First-principles data

BaIn2Sb4 (Pnma) (element: Sb) was studied in r2SCAN+rVV10, where its site-to-site spread in ¹²¹Sb Mössbauer isomer shift (max − min) equals 3.21 mm/s and its ¹²¹Sb quadrupole coupling constant equals 16.42 mm/s.
YAgSb2 (P4/nmm) (element: Sb) was studied in r2SCAN, where its site-to-site spread in ¹²¹Sb Mössbauer isomer shift (max − min) equals 2.16 mm/s and its ¹²¹Sb quadrupole coupling constant equals 16.33 mm/s.